## SrAu4Sn in F-43m
r²SCAN results
field gradient Vzz (Au): -23.0 ×10²¹ V/m²
field gradient's asymmetry (Au): 0.00
quadrupole coupling size (Au): 304 MHz
highest NQR line (Au): 152 MHz

## GeAsSe in C2/m, Br incorporated on the Se sublattice
HSE06 results
transition level above valence band (+1/0): 0.78 eV
transition level below conduction band (+1/0): 0.30 eV
transition level above valence band (0/-1): 0.79 eV
transition level below conduction band (0/-1): 0.29 eV